DFT results

a mean-field microkinetic model on optB88-vdW//rev-vdW-DF2 (worse than guessing on published processes) gives thermal ALD of NiSi on Ni/Si-terminated NiSi(111) from NiCl2, then SiH3N(CH3)2 (doses: 10 Pa for 2 s then 100 Pa for 10 s, with 5 s purges) (remark: this model missed its lab check; growth from the precursor alone may be false; some by-products' volatility is assumed; saturation is unsure, as dense layers rebuild the surface; unlimited, CVD-like growth from an endless supply of gas, off the film's composition, with solid C favoured; the amount may depend on the film's assumed reach) a net Ni growth per cycle (400 °C) of 35 atoms/nm² and a net Si growth per cycle (400 °C) of 70 atoms/nm².
a mean-field microkinetic model on r2SCAN+rVV10//rev-vdW-DF2 (worse than guessing on published processes) predicts that thermal ALD of Ni2Si on Ni-terminated δ-Ni2Si(100) (axes b < a < c) from Ni(PF3)4, then SiH2Cl2 (doses: 10 Pa for 2 s then 100 Pa for 10 s, with 5 s purges) (remark: this model missed its lab check; growth from the precursor alone may be false; some by-products' volatility is assumed; unlimited, CVD-like growth from an endless supply of gas, off the film's composition) has a net Ni growth per cycle (400 °C) of 0.92 atoms/nm² and a net Si growth per cycle (400 °C) of 1.8 atoms/nm².
a mean-field microkinetic model on RPBE//rev-vdW-DF2 (worse than guessing on published processes) gives thermal ALD of NiSi$_2$ on Si-terminated NiSi$_2$(111) using Ni(CO)$_4$, SiHCl$_3$ and H$_2$ in sequence (doses: 10 Pa for 2 s then 100 Pa for 10 s then 100 Pa for 10 s, with 5 s purges) (remark: this model missed its lab check; growth from the precursor alone may be false; the model has no sink for the precursor's carbon, so any that stays limits growth; saturation is unsure, as dense layers rebuild the surface; no growth of NiSi2; that may be false, as this functional puts deposition too far uphill) a net Ni growth per cycle (400 °C) of 0.00 atoms/nm² and a net Si growth per cycle (400 °C) of 0.00 atoms/nm².